{"formula": "Ho₂Cu₂In", "sg": "P4/mbm", "case": "(201) facet, outermost layer Cu, subsurface Ho", "xc": "r2SCAN", "WF [eV]": 3.52}
{"formula": "Na₁₁Li₅Ba₁₄N₆", "sg": "F4̄3m", "case": "(100) facet, outermost layer 2 Na, subsurface 2 Li, Ba, 4 Na and 2 Li", "xc": "r2SCAN", "WF [eV]": 2.61}
{"formula": "Nb3Au2", "sg": "I4/mmm", "case": "(103) surface, ending in Nb over Nb and Au", "xc": "r2SCAN", "WF [eV]": 3.66}
{"formula": "C40 TiSi₂", "case": "(101̄1) facet, outermost layer half a plane of Si, subsurface Si", "xc": "r2SCAN", "WF [eV]": 4.64, "experiment": "TiSi2 (Fddd): work function 3.95 eV"}